Within r2SCAN, SrCa4O5 (I4/m) (temperature: 300, carriers: electrons, doping: 19) is found to have a μ_e (AMSET, 300 K, second-best axis) of 48 cm²/Vs, a polar optical phonon (POP) fraction of intrinsic electron scattering at room temperature of 98 %, a polar optical phonon scattering rate of electrons in the pure crystal at room temperature of 60.8 per ps, an electron mobility at n = 10¹⁹ cm⁻³ and 300 K (AMSET) of 67 cm²/Vs, an AMSET n-type conductivity at room temperature for n = 10¹⁹ cm⁻³ of 107 S/cm and an n-type PF_max at room temperature (AMSET, best axis) of 19.9 μW/(cm K²).
Within r2SCAN, tetragonal Ga₂SiTe (I4̄2d) (temperature: 300, carriers: electrons, doping: 19) is found to have a μ_e (AMSET, 300 K, second-best axis) of 342 cm²/Vs, a polar optical phonon (POP) fraction of intrinsic electron scattering at room temperature of 82 %, a polar optical phonon scattering rate of electrons in the pure crystal at room temperature of 14.7 per ps, an electron mobility at n = 10¹⁹ cm⁻³ and 300 K (AMSET) of 153 cm²/Vs, an AMSET n-type conductivity at room temperature for n = 10¹⁹ cm⁻³ of 245 S/cm and an n-type PF_max at room temperature (AMSET, best axis) of 65.0 μW/(cm K²).
Within r2SCAN, cubic Na₃LaO₃ (Pm3̄m) (temperature: 300, carriers: electrons, doping: 19) is found to have a μ_e (AMSET, 300 K, second-best axis) of 61 cm²/Vs, a polar optical phonon (POP) fraction of intrinsic electron scattering at room temperature of 100 %, a polar optical phonon scattering rate of electrons in the pure crystal at room temperature of 63.8 per ps, an electron mobility at n = 10¹⁹ cm⁻³ and 300 K (AMSET) of 68 cm²/Vs, an AMSET n-type conductivity at room temperature for n = 10¹⁹ cm⁻³ of 109 S/cm and an n-type PF_max at room temperature (AMSET, best axis) of 3.2 μW/(cm K²).
orthorhombic SrZnO₂ (Pnma) (temperature: 300, carriers: electrons, doping: 19) was studied in r2SCAN, where its μ_e (AMSET, 300 K, second-best axis) equals 91 cm²/Vs, its polar optical phonon (POP) fraction of intrinsic electron scattering at room temperature equals 99 %, its polar optical phonon scattering rate of electrons in the pure crystal at room temperature equals 52.9 per ps, its electron mobility at n = 10¹⁹ cm⁻³ and 300 K (AMSET) equals 95 cm²/Vs, its AMSET n-type conductivity at room temperature for n = 10¹⁹ cm⁻³ equals 153 S/cm and its n-type PF_max at room temperature (AMSET, best axis) equals 3.7 μW/(cm K²).
Within r2SCAN, tetragonal KNaO (P4/nmm) (temperature: 300, carriers: electrons, doping: 19) is found to have a μ_e (AMSET, 300 K, second-best axis) of 25 cm²/Vs, a polar optical phonon (POP) fraction of intrinsic electron scattering at room temperature of 99 %, a polar optical phonon scattering rate of electrons in the pure crystal at room temperature of 177.0 per ps, an electron mobility at n = 10¹⁹ cm⁻³ and 300 K (AMSET) of 52 cm²/Vs, an AMSET n-type conductivity at room temperature for n = 10¹⁹ cm⁻³ of 84 S/cm and an n-type PF_max at room temperature (AMSET, best axis) of 2.8 μW/(cm K²).
Within r2SCAN, monoclinic LiNdO₂ (P2₁/c) (temperature: 300, carriers: electrons, doping: 19) is found to have a μ_e (AMSET, 300 K, second-best axis) of 18 cm²/Vs, a polar optical phonon (POP) fraction of intrinsic electron scattering at room temperature of 98 %, a polar optical phonon scattering rate of electrons in the pure crystal at room temperature of 65.0 per ps, an electron mobility at n = 10¹⁹ cm⁻³ and 300 K (AMSET) of 19 cm²/Vs, an AMSET n-type conductivity at room temperature for n = 10¹⁹ cm⁻³ of 30 S/cm and an n-type PF_max at room temperature (AMSET, best axis) of 15.2 μW/(cm K²).
Within r2SCAN, ilmenite-type LiAsO₃ (temperature: 300, carriers: electrons, doping: 19) is found to have a μ_e (AMSET, 300 K, second-best axis) of 99 cm²/Vs, a polar optical phonon (POP) fraction of intrinsic electron scattering at room temperature of 82 %, a polar optical phonon scattering rate of electrons in the pure crystal at room temperature of 28.4 per ps, an electron mobility at n = 10¹⁹ cm⁻³ and 300 K (AMSET) of 57 cm²/Vs, an AMSET n-type conductivity at room temperature for n = 10¹⁹ cm⁻³ of 91 S/cm and an n-type PF_max at room temperature (AMSET, best axis) of 4.1 μW/(cm K²).
orthorhombic NdGaO₃ (temperature: 300, carriers: electrons, doping: 19) was studied in r2SCAN, where its μ_e (AMSET, 300 K, second-best axis) equals 79 cm²/Vs, its polar optical phonon (POP) fraction of intrinsic electron scattering at room temperature equals 89 %, its polar optical phonon scattering rate of electrons in the pure crystal at room temperature equals 37.8 per ps, its electron mobility at n = 10¹⁹ cm⁻³ and 300 K (AMSET) equals 85 cm²/Vs, its AMSET n-type conductivity at room temperature for n = 10¹⁹ cm⁻³ equals 136 S/cm and its n-type PF_max at room temperature (AMSET, best axis) equals 4.2 μW/(cm K²).